crystal & functional & remark & barrier height from the adsorbed reactant to the transition state [eV] \\
\hline
the reaction CHOH* → HCO* + H* on Mo(111) & r²SCAN+rVV10//rev-vdW-DF2 & the same calculation in rev-vdW-DF2 missed its lab check & 0.43 \\